Calculated properties

## near-interface oxygen vacancy in a-Al₂O₃/a-InGaZnO₄, layer: amorphous InGaZnO₄, distance from interface 2: 5.1 Å, bonded atoms: 2 In + 2 Zn
HSE06 hybrid DFT results
remark: one site in one model; a metastable level; the glass itself may hold the carrier; not converged with the cell's size; this method missed its lab check; includes rebonding
vertical charge transition level above the VBM of amorphous InGaZnO₄ (charge +1 → 0): 3.02 eV
relaxation energy after the vertical transition from charge +1 to 0: 1.00 eV
vertical charge transition level above the VBM of amorphous InGaZnO₄ (charge 0 → +1): 0.90 eV
relaxation energy after the vertical transition from charge 0 to +1: 1.12 eV
total mass-weighted displacement, +1/0: 5.6 amu^½ Å

## model 2 of the a-SiO₂/a-InGaZnO₄ interface with a nearby oxygen vacancy, a-InGaZnO₄ side, 0.5 Å from interface 1, local coordination 1 In + 1 Si + 1 Zn
HSE06 hybrid DFT results
remark: one site in one model; a metastable level; the glass itself may hold the carrier; includes a wider rearrangement of the stack; not converged with the cell's size; this method missed its lab check; includes rebonding
vertical charge transition level above the VBM of amorphous InGaZnO₄ (charge 0 → +1): 1.09 eV
relaxation energy after the vertical transition from charge 0 to +1: 1.42 eV
total mass-weighted displacement, +1/0: 7.5 amu^½ Å

## near-interface oxygen vacancy in a-HfO₂/a-InGaZnO₄, a-InGaZnO₄ side, 6.5 Å from interface 2, local coordination 1 Ga + 1 In + 1 Zn
HSE06 hybrid DFT results
remark: one site in one model; one charge is only metastable; the glass itself may hold the carrier; a nearby site is lower; a lower state of another sort isn't counted; a lower structure may be missing; this method missed its lab check; includes rebonding
vertical charge transition level above the VBM of amorphous InGaZnO₄ (charge +1 → +2): 0.46 eV
relaxation energy after the vertical transition from charge +1 to +2: 2.23 eV
total mass-weighted displacement, +2/+1: 11.1 amu^½ Å